| Formula | Case | Functional | Remark | Result |
|---|---|---|---|---|
| bare TiN(100) surface | reaction Ru(EtCp)2 → C14H17Ru* + H* (by C-H scission, on the surface's metal atoms; Ru(EtCp)2 = bis(ethylcyclopentadienyl)ruthenium) at a full inhibitor layer of acetylacetone (enol) (bound by Hacac → C5H7O2* + ½ H2; 3.4 per nm²), less one molecule per cell,, 1.78 nm² cell, gas at 10 Pa | transition-state theory on rev-vdW-DF2//r²SCAN+rVV10 | not checked against measurements; a product has no bond to the surface, and might desorb; assumes that the H is carried off; its electronic state is in doubt; with estimated vibrations | log10 of the site-normalised net rate (s⁻¹) at 150 °C, parallel reactions not considered -19.0; log10 of the site-normalised net rate (s⁻¹) at 250 °C, parallel reactions not considered -15.5; log10 of the site-normalised net rate (s⁻¹) at 350 °C, parallel reactions not considered -13.2 |
| methylated amorphous SiO₂ with 2.8 × 10¹⁴ Si-CH₃/cm² and 1.4 × 10¹⁴ OH/cm² (SiOCH model) | reaction [C2H3O2]* + MoO2Cl2 → Cl* + [C2H3O2]MoO2Cl at a full inhibitor layer of acetic acid (bound by AcOH + OH* → C2H3O2* + H2O; 0.7 per nm²), 1.45 nm² cell, gas at 10 Pa | transition-state theory on r²SCAN+rVV10 | not checked against measurements; an unconfirmed saddle; one patch of a glass that a learned potential made; the slab may have a lower form; with estimated vibrations | log10 of the site-normalised net rate (s⁻¹) at 250 °C, parallel reactions not considered -8.4; log10 of the site-normalised net rate (s⁻¹) at 400 °C, parallel reactions not considered -6.6; log10 of the site-normalised net rate (s⁻¹) at 550 °C, parallel reactions not considered -5.4 |